Calculated properties

Within r2SCAN shifted to the HSE06 gap, orthorhombic ZnPbP$_{14}$ (space group Pnma) is found to have a refractive index extrapolated to infinite wavelength of 3.12, a high-frequency dielectric constant of 9.76, a real part of the complex refractive index at 589 nm of 3.59, a birefringence Δn at long wavelengths of 0.249, a Δn(589 nm) of 0.345 and a lowest photon energy with direct absorption coefficient α$_{dir}$ ≥ 1 μm⁻¹ of 2.25 eV.
Within r2SCAN shifted to the HSE06 gap, Ba2CuSn2F14 (space group C2/c) is found to have a refractive index extrapolated to infinite wavelength of 1.45, a high-frequency dielectric constant of 2.11, a real part of the complex refractive index at 589 nm of 1.46, a birefringence Δn at long wavelengths of 0.017, a Δn(589 nm) of 0.018 and a reciprocal dispersive power of 100.